r2SCAN+rVV10 gives the 121Sb Mössbauer spectrum of Sn2SbTe4 (space group Cmmm) a Sb isomer shift relative to InSb of -6.21 mm/s, an e²qQ for Sb of -1.22 mm/s, a Sb-site V_zz of 2.78 ×10²¹ V/m² and an antimony electric field gradient (EFG) asymmetry parameter of 0.96.
r2SCAN+rVV10 gives CsCeSiSe4 (space group P212121) an effective hole mass parallel to b of 27 m_0.